DFT results

When trigonal Hf3SSe3Te2 in P3m1, trigonal is calculated with rev-vdW-DF2, the density of states N(E) averaged over approximately EF ± 0.2 eV is 0.231 states/eV per atom.
We ran PBEsol on tetragonal AgGaAl5 in P4/mmm, tetragonal (remark: doubtful) and found that its density of states N(E) averaged over approximately EF ± 0.2 eV is 0.383 states/eV per atom.
When monoclinic In4Se5S in Cm, monoclinic (-2.4% strain applied along the [010] axis) is calculated with r2SCAN+D3(BJ), the average volume per atom is 25.2 Å³/atom.
When tetragonal CaMgCu in P4/nmm, tetragonal is calculated with PBEsol, the computed electronic band gap is 0.00 eV.
When tetragonal MoNb2Ru3 in P4/mmm, tetragonal is calculated with PBEsol, the density of states N(E) averaged over approximately EF ± 0.2 eV is 1.218 states/eV per atom, the GH is 55.89 GPa, the E_VRH is 156.6 GPa, the elastic modulus C11 is 341.8 GPa, the elastic modulus C12 is 193.8 GPa and the elastic modulus C13 is 244.4 GPa.
When trigonal BaMgHg2Al2 in P-3m1, trigonal is calculated with HSE06, the density of states N(E) averaged over approximately EF ± 0.2 eV is 0.374 states/eV per atom.
When hexagonal KLiS in P-6m2, hexagonal is calculated with PBEsol, the heat of formation is -1.19 eV/atom.
When tetragonal Rb2NbSeBr5 in I4mm, tetragonal is calculated with PBEsol (remark: doubtful), the harmonic average of the effective mass of holes over crystal directions is 1.225 mₑ.